Crystal	System	Theory	Remark	log10 of the net rate per site in s⁻¹ at 150 °C, ignoring competing reactions	log10 of the net rate per site in s⁻¹ at 250 °C, ignoring competing reactions	log10 of the net rate per site in s⁻¹ at 350 °C, ignoring competing reactions
amorphous Si3N4 with 4.3 NH2 and 4.3 NH per nm²	reaction N-H* + Hf(NMe2)4 → N-Hf(NMe2)3* + HNMe2 (Hf(NMe2)4 = tetrakis(dimethylamido)hafnium) at a full inhibitor layer of HCOOH (bound by HCOOH + NH2* → CHO2* + NH3; 4.3 per nm²), less one molecule per cell,, 1.16 nm² cell, gas at 10 Pa	transition-state theory on r2SCAN+rVV10	not checked against measurements; an unconfirmed saddle; its edge-sharing tetrahedra may be unusually reactive; one patch of a glass that a learned potential made; other bonds change too; the separated products may be too high; the slab has a lower form; with estimated vibrations	-0.1	-1.2	-1.9
clean W(110)	reaction Mo(CO)6 → Mo(CO)5* + CO* at a full inhibitor layer of butyltrihydroxysilane (bound by Si(nBu)(OH)3 → SiC4H11O3* + ½ H2; 5.4 per nm²), less one molecule per cell,, 1.48 nm² cell, gas at 10 Pa	transition-state theory on r2SCAN+rVV10	not checked against measurements; from a constrained structure, not a true saddle; other bonds change too; the inhibitors move aside, over an unknown barrier; the product can fall back, so it assumes a further step that takes 1 s; the reference layer relaxed to a lower form; with estimated vibrations	-19.0	-18.3	-17.9